Simulation summary

* loss of one H atom from adsorbed Ir(CH2CHCH2)(CO)3 to the Ir(211) surface, leaving Ir(CH2CCH2)(CO)3* and H*, at a CH2CHCH2 precoverage of 2.2 per nm², cell cross-section 1.82 nm^2: r2SCAN+rVV10//rev-vdW-DF2 (remark: the same calculation in rev-vdW-DF2 missed its lab check on clean surfaces' barriers; it may split as it lands) activation energy from the adsorbed reactant 0.19 eV
* reaction Si3H8* → SiH3SiH2SiH2* + H* on Si-terminated CoSi2(111) precovered with 6.3 CH2CHCH2 per nm², cell cross-section 1.12 nm^2: optB88-vdW//rev-vdW-DF2 (remark: the same calculation in rev-vdW-DF2 missed its lab check on clean surfaces' barriers; the surface itself rearranges; the barrier may be too high, as the path starts above the reactants' lowest state; the layer rearranges into a higher form than its reference, and a lower one may exist; the search may have missed a lower arrangement of the layer; a lower path may have been missed; only an estimate, as no saddle converged) activation energy from the adsorbed reactant 1.41 eV
* reaction Mo(PhEt)2* → Mo(cyclo[C(CHCH3)CHCHCHCHCH])(PhEt)* + H* on Mo(321), PhEt: ethylbenzene: r2SCAN+rVV10//rev-vdW-DF2 (remark: the same calculation in rev-vdW-DF2 missed its lab check; an adsorbate's ring lies on the surface, and has nearly left its metal) activation energy from the adsorbed reactant 0.43 eV
* loss of one H atom from adsorbed NH3 to the Ru(0001) surface, leaving NH2* and H*, at a CH3 precoverage of 6.9 per nm², cell cross-section 1.02 nm^2: RPBE//rev-vdW-DF2 activation energy from the adsorbed reactant 1.24 eV, reverse activation barrier from the separately adsorbed products 0.86 eV, TS energy vs. gas-phase reactant 1.10 eV, ΔE_TS relative to the clean surface (gas-phase reference for both) 0.38 eV
* SiHSi(ads) → SiH(ads) + Si(ads) on the Rh(100) surface: RPBE//rev-vdW-DF2 (remark: an adsorbate has partly split) activation energy from the adsorbed reactant 1.06 eV
* the reaction Al(CH3)Cl* → AlCl* + CH3* on Al-terminated NiAl(100): RPBE//rev-vdW-DF2 activation energy from the adsorbed reactant 0.45 eV
* the reaction Co(acac)3* → Co(CH3C(O)CHC(CH2)O)(acac)2* + H* on Co/Si-terminated CoSi(100) precovered with 20.5 Co per nm², 1.56 nm² cell, acac: acetylacetonate: r2SCAN+rVV10//rev-vdW-DF2 (remark: the same calculation in rev-vdW-DF2 missed its lab check on clean surfaces' barriers; the energy of spin polarization is rev-vdW-DF2's; the slab's lower magnetic state isn't used) activation energy from the adsorbed reactant 0.08 eV, TS energy vs. gas-phase reactant -3.94 eV
* the reaction Al(N(CH3)2)2(dmap)* → Al(N(CH3)2)(dmap)* + N(CH3)2* on Al-terminated Ni2Al3(10-11), dmap: 1-dimethylamino-2-propoxide: optB88-vdW//rev-vdW-DF2 (remark: the same calculation in rev-vdW-DF2 missed its lab check; the barrier may be far too high, as the path may not begin at the reactant's lowest pose) activation energy from the adsorbed reactant 1.11 eV, TS energy vs. gas-phase reactant -2.07 eV
* MoSi2(10-11) surface reaction SiHBr2* → SiHBr* + Br* (hexagonal crystal structure, Si-terminated slab): r2SCAN+rVV10//rev-vdW-DF2 (remark: the same calculation in rev-vdW-DF2 missed its lab check; the surface itself rearranges; a bond is so stretched that an adsorbate may be little more than its pieces; the path may not begin at the reactant's pose) activation energy from the adsorbed reactant 0.26 eV
* the reaction CHCCHCC* → CHCCCC* + H* on Al/Ru-terminated RuAl(110): optB88-vdW//rev-vdW-DF2 (remark: the same calculation in rev-vdW-DF2 missed its lab check) activation energy from the adsorbed reactant 1.51 eV
* reaction Ta(N(CH3)2)5(NH2)* → Ta(HN(CH3)2)(N(CH3)2)4(NH)* on N-terminated ε-TaN(10-11): RPBE//rev-vdW-DF2 (remark: only an estimate, as no saddle converged; further bonds break past the saddle) activation energy from the adsorbed reactant 1.30 eV
* reaction CH3* → CH2* + H* on Al-terminated Al3Ta(110) precovered with 8.6 CH3 per nm², cell cross-section 1.4 nm^2: rev-vdW-DF2 (remark: this method missed its lab check on clean surfaces' barriers; the layer has a lower arrangement that the search missed; the layer rearranges into a higher form than its reference, and a lower one may exist; a lower path, on which other bonds change too, may exist; the barrier may be too low, as DFT didn't follow the whole path) activation energy from the adsorbed reactant 0.79 eV, ΔE_TS relative to the clean surface (gas-phase reference for both) 0.55 eV